HSE06 predicts that Al on Hf's site next to Ti on Hf's site in monoclinic HfO2 (P21/c) (remark: the host may rearrange around Al_Hf–Ti_Hf(+1); the host may rearrange around Al_Hf(+1)) has a binding energy (positive if they attract) (Fermi level at the host's own trapped hole's level) of 0.04 eV.